Calculated properties

We ran rev-vdW-DF2 on the elementary step SiCl3CH3* + * → SiCl2CH3* + Cl* on Mo5Si3(110) with Si termination and found that its d_TS(Si-Cl), breaking bond is 2.33 Å, its rigid-slab imaginary frequency at the first-order saddle point, given as a positive number is 78 cm^-1, its Q_ads^TS (Bader, net) is -0.27 e and its ΔZPE‡ (forward) is -0.02 eV.